Crystal  Space group  System  Theory  Remark  Result
Br6I3LiNa2  No. 12  -  BLYP  -  directionally averaged hole effective mass (harmonic mean) 1.669 m₀; energy of mixing ΔE_mix (reference states: NaIBr2 and LiIBr2, both in space group R-3m) 0.643 meV atom⁻¹
As2GaIn5Sb4  No. 8  -  DFT (PBEsol)  -  arithmetic mean of the Voigt and Reuss shear moduli 23.18 GPa; Hill-averaged Young's modulus 59.79 GPa; Voigt-Reuss-Hill Poisson ratio ν_VRH 0.289; theoretical Vickers hardness (Hv, empirical model) 3.501 GPa; isotropic aggregate VP 3.720 km/s; aggregate shear-wave velocity VS 2.025 km/s
HfSe2Te2Ti  No. 6  (100) biaxial strain, ε∥ = +1.5%, ε⊥ = 0  HSE06+D3(BJ)  -  near-Fermi-level density of states (DOS, window half-width ≈ 0.2 eV) 0.158 states/eV per atom; strain energy per atom 4.338 meV atom⁻¹; mean in-plane stress (negative in compression) 1.751 GPa
CaMg3P2N6  P1  -  optB86b-vdW  -  directionally averaged hole effective mass (harmonic mean) 1.341 m₀
InRh2Sn  No. 123  -  DFT (PBEsol)  without LO-TO splitting  maximum zone-center phonon frequency (no LO-TO splitting) 200 cm⁻¹
Ba2BrInO3  No. 129  (001) biaxial strain, ε∥ = +2%, ε⊥ = 0  evGW@r2SCAN  -  calculated min. direct gap 4.095 eV
hexagonal vanadium disilicide  -  biaxial ε∥ = -1%, (11-20) plane  r2SCAN meta-GGA  without LO-TO splitting  maximum zone-center phonon frequency (no LO-TO splitting) 447 cm⁻¹
AuGa7  No. 225  -  DFT (PBEsol)  -  near-Fermi-level density of states (DOS, window half-width ≈ 0.2 eV) 0.334 states/eV per atom